Crystal & Space group & Case & Method & Remark & Result \\
\hline
single Rh atom on free-standing graphene with a V_C monovacancy, 6% biaxial tensile strain & - & - & RPBE on r2SCAN+rVV10 geometries & the same calculation in r2SCAN+rVV10 missed its lab check & binding energy (at its deepest site, against the free atom, positive if bound) 8.59 eV; energy relative to the free atom (at the transition state for passing through) -7.01 eV; energy relative to an adatom on the pristine sheet (at its deepest site) -7.06 eV; energy relative to an adatom on the pristine sheet (at the transition state for passing through) -5.48 eV \\
Si0.5Ge0.5(100)-(2×1), with one Cl on each dimer atom & - & reaction Cl* + Si2H6 → SiH3* + SiH3Cl, 1.22 nm² cell & HSE06-D3(BJ)//r2SCAN+rVV10 & r2SCAN+rVV10 missed its lab check on barriers; one random arrangement of the alloy & transition-state energy (relative to the separated reactants) 1.50 eV \\
gas-phase atomization of GaO to Ga + O & - & - & r2SCAN-D4//ωB97X-D3(BJ) & not checked against measurements & bond dissociation energy at 0 K 4.36 eV \\
tetragonal copper dialuminide & I4/mcm, no. 140 & O at an interstitial site (Oᵢ), ground-state site, O–Al coordination number 4, oxygen uptake from H₂O with H₂ evolution & PBEsol on rescaled r2SCAN geometries & not checked against measurements & solution energy (without zero-point energy) -1.11 eV; solution energy (with zero-point energy from r2SCAN) -1.33 eV \\
amorphous InGaZnO4 (cooled at 270 K/ps) & - & O atom (bonded to 1 In, 1 Ga and 1 Zn; 3.46 Å from the defect) at an O vacancy holding one H (charge -1; as H on metal; the missing O was bonded to 2 In and 1 Zn; nearest metals In at 1.9 Å, In at 2.0 Å, In at 2.6 Å, Ga at 3.2 Å and Ga at 3.3 Å) & HSE06 on r2SCAN geometries & such values missed their lab check; a learned potential made the glass; metals trap two of the electrons, and in HSE06 such forms are almost never as stable as charge +1; includes a lasting rearrangement of the glass & quadrupole coupling C_Q of ¹⁷O 4.42 MHz \\
free pair of neutral bromine and silver atoms & - & lowest electronic state found, unrestricted calculation & scalar-relativistic r2SCAN & - & expectation value of S² (2.2 Å apart) 0.00 \\
reactant complex for gas-phase oxidative addition of CH₃OH to CuCl to give CuH(CH₃O)Cl & - & spin multiplicity 1 & ωB97M-V//ωB97X-D3(BJ) & not checked against measurements & enthalpy at 298 K relative to the separated reactants -114.2 kJ/mol \\
Al(CH₃)₃F* + RhF₅* → Al(CH₃)₂F* + Rh(CH₃)F₅* on Rh(111) & - & - & harmonic transition-state theory on RPBE//rev-vdW-DF2 & only an estimate, as no saddle converged; further bonds break past the saddle & log10 of the backward rate constant in s⁻¹ (300 °C, per site at unit coverages) -6.9 \\
dissociative electron attachment to gas-phase HfF₄(PH₃) producing HfF₄⁻ and PH₃ & - & - & ωB97M-V//ωB97X-D3(BJ) & not checked against measurements & thermochemical threshold energy at 0 K 0.01 eV \\
gas-phase reaction Sn(dmap)2 + H2O → Sn(OH)(dmap) + Hdmap & - & dmap: 1-dimethylamino-2-propoxo & r2SCAN-D4//PBE0-D3(BJ) & not checked against measurements & reaction enthalpy at 298 K 43.2 kJ/mol \\
amorphous HfO₂ surface with an OH density of 6.7 nm⁻² & - & reaction O-H* + MoO2Cl2 → O-MoO2Cl* + HCl, A = 1.19 nm² per cell & optB88-vdW//r2SCAN+rVV10 & not checked against measurements; one patch of a glass that a learned potential made & reaction energy (from the separated reactants to the adsorbed products) -1.07 eV; reaction energy (from the separated reactants to the separated products) -0.72 eV; desorption energy of the gaseous product 0.35 eV \\
alpha-aluminum(III) oxide & R3̄c, no. 167 & Mg at the Al position paired with a vacant Al site (MgAl–VAl), charge -1, spin 1/2, about C1 symmetry, nucleus: O with 3 Al at 1.86 to 1.92 Å, with the most spin & HSE & the ground state is unsure & isotropic ¹⁷O hyperfine coupling a -51.1 MHz; axial ¹⁷O hyperfine coupling b (A∥ = a + 2b) -123 MHz; quadrupole coupling eQVzz/h of ¹⁷O -13.1 MHz; field-gradient asymmetry η 0.19; net spin on the atom (in its Voronoi cell) 0.787 electrons; net s spin on the atom (in its PAW sphere) 0.012 electrons \\
CH₃/Ir(211) & - & - & detailed balance with unit sticking on r2SCAN+rVV10//rev-vdW-DF2 & the same calculation in rev-vdW-DF2 missed its lab check on binding energies & log10 of the desorption rate constant in s⁻¹ (200 °C) -11.8; log10 of the desorption rate constant in s⁻¹ (300 °C) -6.9; log10 of the desorption rate constant in s⁻¹ (400 °C) -3.5 \\
clean (0001) surface of ruthenium & - & reaction [C3H8N]* + HfCp(NMe2)3 → NMe2* + [C3H8N]Hf(C5H5)(NMe2)2* (HfCp(NMe2)3 = (cyclopentadienyl)tris(dimethylamido)hafnium) at a full inhibitor layer of trimethylamine (bound by NMe3 → C3H8N* + ½ H2; 3.2 per nm²), A = 1.57 nm² per cell & optB88-vdW//r2SCAN+rVV10 & not checked against measurements & reaction energy (from the separated reactants to the adsorbed products) 0.49 eV \\
S-covered Al(110) at a coverage of 13.3 S atoms/nm², starting from the clean surface & - & reaction H2S(g) → S(surface) + H2(g), surface area of 0.90 nm² per cell & rev-vdW-DF2//r2SCAN+rVV10 & r2SCAN+rVV10 missed its lab check; a rebuilt layer, which a real surface needn't reach & mean reaction energy (from zero up to this coverage) -1.83 eV \\
parallel bilayer of MoS2 with its upper layer shifted 1/6 of the cell's long diagonal from AbA AbA stacking & - & under a vertical pressure of 4 GPa, sites lettered from the bottom, anions in capitals, AbA BcB is at 1/3 & r2SCAN+rVV10 & not checked against measurements & energy (enthalpy) relative to AbA BcB stacking 114.34 meV per unit cell; interlayer spacing between the facing atomic planes 3.090 Å; electrostatic potential step (vacuum above minus below) -20.4 mV \\
a 3-atom Al cluster on graphene & - & lowest flat-lying form & r2SCAN+rVV10 & - & shortest Al-Al distance within the cluster 2.65 Å; shortest distance to a surface C atom 2.50 Å; net Bader charge on the cluster 1.03 e; net Hirshfeld spin moment on the cluster 0.2 μB; adhesion energy against the free cluster frozen in this shape (positive if bound) 0.27 eV \\
amorphous Y2Si2O7 & - & reaction Si-O + H2O → Si-OH + H-O of one molecule with one Si-O bond, at one 1.62 Å bond picked as typical, with the attacked Si bonded to 4 O, and the leaving O to 1 Si and 2 Y at angles of 96° and 122° to the bond & PBE0-D3(BJ) on r2SCAN+rVV10 geometries & the same calculation in r2SCAN+rVV10 missed its lab check on reaction energies; a learned potential made the glass; other bonds change too; the search is unsure in glasses with a metal; the molecule splits at another bond first; the attacked bond doesn't fully break & reaction energy (from the free gas and the empty glass, negative if favourable) 0.97 eV \\
the gas-phase reaction BCl3(thf) → BCl3 + THF & - & thf: tetrahydrofuran & a collision-limit estimate on CCSD(T)//PBE0-D3(BJ) & not checked against measurements & log10 of an upper bound on the high-pressure rate constant in s⁻¹ (200 °C) 10.3; log10 of an upper bound on the high-pressure rate constant in s⁻¹ (300 °C) 11.7; log10 of an upper bound on the high-pressure rate constant in s⁻¹ (400 °C) 12.7 \\
(CH₃)₃CN_ads → CH₃C(CH₂)(CH₃)N_ads + H_ads on silicon-terminated tetragonal WSi₂(112) & - & - & harmonic transition-state theory on optB88-vdW//rev-vdW-DF2 & the same calculation in rev-vdW-DF2 missed its lab check on barriers & log10 of the forward rate constant in s⁻¹ (200 °C) -3.0; log10 of the forward rate constant in s⁻¹ (300 °C) -0.2; log10 of the forward rate constant in s⁻¹ (400 °C) 1.8; log10 of the backward rate constant in s⁻¹ (300 °C, per site at unit coverages) -5.0 \\
α-cristobalite SiO2(101) with 4.9 single silanols per nm² & - & C atom (in C5H5Ru; bonded to H, 2 C and Ru; one of 5 alike) of the adsorbed product of the step O-H* + RuCp2 → O-Ru(C5H5)* + CpH, coverage 0.61 per nm² & PBEsol ΔSCF on r2SCAN+rVV10 geometries & not checked against measurements; the product may have lower forms & core-level C 1s binding-energy shift (relative to C bonded to H, 2 C and Ru in gaseous RuCp2) 0.48 eV \\
magnesium- and titanium-codoped wurtzite AlN, with 8.33% and 8.33% of cation sites occupied, respectively & - & (0001) film, biaxial strain ε = -3%, one quasi-random cation arrangement in an Al₄₀Mg₄Ti₄N₄₈ cell & r2SCAN+rVV10 & - & volume per cation site 20.50 Å³; c/a ratio 1.665; mean internal parameter u 0.3752; mean in-plane stress (positive if tensile) -14.3 GPa \\
cubic ruthenium monoaluminide & Pm3̄m, no. 221 & atomic site-swapping disorder, degree of long-range order η = 0.91, 1 for perfect order, 0 for a random alloy, no lattice vibrations, isotropic average & LDA + Kubo-Greenwood on PBEsol geometries & not checked against measurements; run without spin, though such a defect may be magnetic & residual resistivity 48.7 μΩ cm \\
(CH₃)₃CNH(a) → (CH₃)₃CN(a) + H(a) on the Al-terminated (110) face of Al₃Ta & - & - & rev-vdW-DF2 & this method missed its lab check & activation barrier from the adsorbed reactant 1.23 eV \\
the aqueous cleavage of the Si-C bond of SiF-CH2 at a corner of the cage Si4(CH2)6, whose other corners bear H (a cluster model of SiC) by water & - & 3 further explicit waters, in pure water, associative path & PBE0-D3(BJ)/SMD//B3LYP-D4 & this method missed its lab check; the change with temperature is unreliable & log10 of the Eyring rate per bond in s⁻¹ (80 °C, in pure water) -16.0; log10 of the Eyring rate per bond in s⁻¹ (160 °C, in pure water) -12.0 \\
a-InGaO (In:Ga = 1:1) & - & O atom (bonded to 1 In and 2 Ga; 3.15 Å from the defect) at an O vacancy holding one H (charge +1; as H on metal; the missing O was bonded to 1 In and 2 Ga; nearest metals Ga at 1.7 Å, In at 2.2 Å, Ga at 2.8 Å, In at 3.4 Å and Ga at 3.6 Å) & r²SCAN & not checked against measurements; a learned potential made the glass; includes a lasting rearrangement of the glass; without the cell's charged background, about 0.2 eV higher per unit of positive charge; with the core hole its sign may differ & initial-state O 1s binding-energy shift (relative to its element's mean in the defect-free film) -0.02 eV; initial-state O 1s binding-energy shift (relative to the same atom without the defect) -0.16 eV \\
TiC (100), bare & - & inhibitor layer of butanethiol (bound by BuSH → C4H9S* + H*), A = 1.21 nm² per cell & r2SCAN+rVV10 & this method missed its lab check on layers' densities and losses & reaction energy per added molecule (from 0 to 0.8 per nm²) -1.64 eV; reaction energy per added molecule (from 0.8 to 1.6 per nm²) -1.53 eV; reaction energy per added molecule (from 1.6 to 2.5 per nm²) -1.19 eV; reaction energy per added molecule (from 2.5 to 3.3 per nm²) -0.76 eV \\
free pair of neutral nickel and mercury atoms & - & lowest state found, E_int/V_nn, with V_nn the nuclear repulsion energy & scalar-relativistic r2SCAN & not checked against measurements & screening function (2.4 Å apart) -3.43e-05 \\
electron ionization of gaseous SiH(NH₂)₂ with neutral loss of SiH(NH₂) to leave NH₂⁺ and 2 free electrons & - & - & B2GP-PLYP-D3(BJ)//ωB97X-D3(BJ) & not checked against measurements & thermochemical threshold energy at 0 K 13.88 eV \\
gaseous LaH & - & name: lanthanum monohydride & B2GP-PLYP-D3(BJ)//ωB97X-D3(BJ) & not checked against measurements; spin-contaminated & vertical electron affinity 0.56 eV; adiabatic electron affinity 0.59 eV; anion vertical detachment energy 0.65 eV \\
gas-phase dissociative ionization e⁻ + Mo(cod)(CO) → Mo(cod) + CO⁺ + 2 e⁻ & - & cod: 1,5-cyclooctadiene & PBE0-D3(BJ)//ωB97X-D3(BJ) & not checked against measurements & thermochemical threshold energy at 0 K 15.58 eV \\
C at the asymmetric 52.2° grain boundary (3 4̄ 0)/(2 1̄1 10) (Σ75) in fcc Cu & - & lowest configuration found in the search, areal density 4.17 solute atoms/nm² & r²SCAN & not checked against measurements; the solute changed the boundary's structure; a lower structure may exist & segregation energy from its most stable site in bulk Cu (negative if bound) (mean per solute atom) -1.32 eV \\